Calculated properties

compound	symmetry	method	volume [Å³/atom]
trigonal Bi1 Mg3 Sb1	P3m1	hybrid DFT (HSE06)	27